First-principles data

Ta3AlN4 (Pm-3m) by Meep, on r2SCAN → wire-grid extinction ratio at 248 nm 15.7 dB, wire-grid transmittance at 248 nm 54 %
Cd2K2Si2O7 (P-31m) by PBE0 → static dielectric constant 9.6
double perovskite YBa2SbO6 by PBEsol, on the structure from HSE06 → electronic permittivity in PBEsol 4.32
Zn2HgS3 (Cc) by r2SCAN+rVV10 → volume 21.2 Å³ per atom
AlMnEr (Imma) by DFT (r2SCAN) → shear modulus 55 GPa, Young's modulus 131 GPa
scheelite-type barium tungstate (I41/a) by r2SCANh, of the electrons alone, at long wavelengths → birefringence 0.000, refractive index 1.781; vs measured: refractive index = 1.84 (tetragonal, at 1064 nm)
Sn3RbAs3 (Pnma) by r2SCAN+rVV10 → density 5.28 g/cm³, energy above competing phases -46 meV/atom, cohesive energy 3.25 eV/atom
HfAs (P213) by DFT (r2SCAN) → density 11.34 g/cm³, energy above competing phases 191 meV/atom, cohesive energy 5.58 eV/atom, states at Fermi level 0.38 per eV per atom
TiAcO3 (Pm-3m) by DFT (r2SCAN) → largest atomic moment 0.33 μB, magnetisation 0.00 T, size of the spin polarisation at Fermi level 0.00 %, lead of parallel spins over the best other order -8 meV per magnetic atom
HfVGe (I4/mmm), (112) surface by DFT (r2SCAN) → surface energy 1.98 J/m²
lanthanum(III) molybdate (C2/c), (110) surface by DFT (r2SCAN) → surface energy 0.47 J/m²
Mg2GeSiN4 (Pmn21) by G₀W₀@r2SCAN (with r2SCAN's spin-orbit coupling added) → computed least direct gap by G0W0 with spin-orbit coupling 4.54 eV, computed excess of the least direct gap over the band gap by G0W0 with spin-orbit coupling 0.00 eV